cadmium titanate (CdTiO3) (space group Imma), lattice parameters set to ZnTiO3 values; DFT (LDA); hole effective mass m_h* harmonically averaged over directions: 1.584 m₀
AlGaCu2Se4 (space group I-4); DFT-PBEsol; hole effective mass m_h* harmonically averaged over directions: 0.197 m₀
Al3ScO6 (space group R3); DFT-PBE (remark: doubtful); hole effective mass m_h* harmonically averaged over directions: 1.033 m₀
KNaCl2 (space group P-3m1), +0.75% biaxial strain in the (0001) plane; DFT-PBE; hole effective mass m_h* harmonically averaged over directions: 1.553 m₀; total energy per atom referenced to zero strain: 0.196 meV atom⁻¹; half-trace of the in-plane stress tensor (compression negative): 0.298 GPa
SbI3Cl8 (space group P-1), ε_[100] = -0.5%, uniaxial; PBE+D3(BJ) (remark: doubtful); hole effective mass m_h* harmonically averaged over directions: 2.974 m₀
titanium orthosilicate (TiSiO4) (space group C2/m); DFT-PBEsol; hole effective mass m_h* harmonically averaged over directions: 1.972 m₀
Hf2SnBaO6 (space group Pmm2); DFT-PBEsol (remark: doubtful); hole effective mass m_h* harmonically averaged over directions: 2.306 m₀
Mg4ZnO5 (space group R-3m); DFT-PBEsol; hole effective mass m_h* harmonically averaged over directions: 1.259 m₀
calcium sulfate (CaSO4) (space group F-43m), ε_[111] = +1%, uniaxial; DFT-PBE (remark: doubtful); hole effective mass m_h* harmonically averaged over directions: 3.955 m₀
Li2TaNbO6 (space group R3), +1.6% biaxial strain in the (0001) plane; mBJ (remark: doubtful); hole effective mass m_h* harmonically averaged over directions: 2.774 m₀
TiHf3O8 (space group P4/mmm), under 20 GPa pressure; DFT-PBE (remark: doubtful); hole effective mass m_h* harmonically averaged over directions: 0.685 m₀
zinc-blende SiGe (space group F-43m), [111] axis strained by +2%, remaining dimensions unchanged; optB86b-vdW; hole effective mass m_h* harmonically averaged over directions: 0.133 m₀; total energy per atom referenced to zero strain: 4.354 meV atom⁻¹; uniaxial normal stress (compression negative): 3.267 GPa
ZrHfPb2O6 (space group I4mm), ε_biax = +2% in the (110) plane, all other strains zero; DFT-PBEsol (remark: doubtful); hole effective mass m_h* harmonically averaged over directions: 0.592 m₀
Al3Ga2YN6 (space group Cm); DFT-PBE; hole effective mass m_h* harmonically averaged over directions: 1.423 m₀
LiNa3Br4 (space group P-43m); vdW-DF (remark: doubtful); hole effective mass m_h* harmonically averaged over directions: 1.820 m₀
ZnMg2O3 (space group P-3m1), -1.2% equibiaxial strain in (0001); DFT (LDA); hole effective mass m_h* harmonically averaged over directions: 1.051 m₀; total energy per atom referenced to zero strain: 3.498 meV atom⁻¹; half-trace of the in-plane stress tensor (compression negative): -5.034 GPa
Zn2SnGeO6 (space group C2/m), +2% uniaxial strain along [001]; DFT-PBEsol (remark: doubtful); hole effective mass m_h* harmonically averaged over directions: 3.865 m₀
AlGa4SbAs4 (space group I-4m2); PBE+D3(BJ); hole effective mass m_h* harmonically averaged over directions: 0.085 m₀
Hf3Si3N8 (space group P-6); DFT (LDA) (remark: doubtful); hole effective mass m_h* harmonically averaged over directions: 1.757 m₀
ScGaAlN3 (space group P3m1); DFT-r2SCAN (remark: doubtful); hole effective mass m_h* harmonically averaged over directions: 0.771 m₀
InGa3Al2N6 (space group Cm), +2% biaxial strain in the (001) plane; DFT-r2SCAN (remark: doubtful); hole effective mass m_h* harmonically averaged over directions: 0.643 m₀
Ga3AlN4 (space group P3m1), ε_[11-20] = -1.5%, uniaxial; AM05; hole effective mass m_h* harmonically averaged over directions: 0.505 m₀; total energy per atom referenced to zero strain: 2.327 meV atom⁻¹; uniaxial normal stress (compression negative): -4.504 GPa
ZnHgCd4S6 (space group Cm), under 2 GPa pressure; DFT-PBE; hole effective mass m_h* harmonically averaged over directions: 0.260 m₀
rhombohedral perovskite AlBiO3, ε_[0001] = -2.4%, uniaxial; DFT-PBEsol (remark: doubtful); hole effective mass m_h* harmonically averaged over directions: 1.157 m₀
lead fluoride (PbF2) (space group Fm-3m); DFT-PBE (remark: doubtful); hole effective mass m_h* harmonically averaged over directions: 5.355 m₀
AlScGa4In2Se12 (space group P1), -0.75% equibiaxial strain in (010); DFT-PBEsol; hole effective mass m_h* harmonically averaged over directions: 0.812 m₀; total energy per atom referenced to zero strain: 0.427 meV atom⁻¹; half-trace of the in-plane stress tensor (compression negative): -0.382 GPa
lithium metaarsenate (LiAsO3) (space group R-3c); DFT-PBEsol (remark: doubtful); hole effective mass m_h* harmonically averaged over directions: 1.358 m₀
hafnium oxide (HfO2) (space group P42/nmc), +1.5% equibiaxial strain in (001); rev-vdW-DF2 (remark: doubtful); hole effective mass m_h* harmonically averaged over directions: 1.418 m₀
HgCd5STe5 (space group Cm); DFT-PBEsol (remark: doubtful: the gap is so narrow that the bands may be inverted); hole effective mass m_h* harmonically averaged over directions: 0.096 m₀
ZnMgSiO4 (space group C2/m), [010] axis strained by -3%, remaining dimensions unchanged; DFT-PBE (remark: doubtful); hole effective mass m_h* harmonically averaged over directions: 3.188 m₀
Al5P4As (space group Imm2), [100] axis strained by -3%, remaining dimensions unchanged; WC; hole effective mass m_h* harmonically averaged over directions: 0.419 m₀; total energy per atom referenced to zero strain: 9.277 meV atom⁻¹; uniaxial normal stress (compression negative): -4.789 GPa
theta-Al2O3 (space group C2/m), +2% uniaxial strain along [001], other dimensions held; DFT-PBEsol; hole effective mass m_h* harmonically averaged over directions: 4.577 m₀; total energy per atom referenced to zero strain: 4.225 meV atom⁻¹; uniaxial normal stress (compression negative): 7.585 GPa